We ran GGA-PBEsol on rocksalt ScN (uniaxially strained by +4.5% along [111]) and found that its DOS within ~0.2 eV of EF is 0.033 states/eV per atom, its total energy per atom referenced to zero strain is 27.82 meV atom⁻¹ and its stress along the uniaxial loading direction (positive for tension) is 18.06 GPa.

When the Hf-Sc-Ta-Ga compound HfScTa₂Ga₂ (Imma) is calculated with r²SCAN, the ρ is 10.59 g/cm3, the average nearest-neighbor distance is 2.795 Å, the a is 5.525 Å, the length of lattice vector b is 5.531 Å, the c lattice constant is 14.88 Å and the mean separation ⟨d⟩ between scandium and its 9 closest neighbors is 3.011 Å.

We ran EV93 on the lanthanum scandium aluminum oxide La₂ScAlO₆ (R3̄) (remark: doubtful) and found that its electron band mass is 4.67 mₑ.

When Ga₂Se₂S (Cm) is calculated with optB88-vdW (remark: doubtful), the harmonic average of the effective mass of holes over crystal directions is 0.838 mₑ.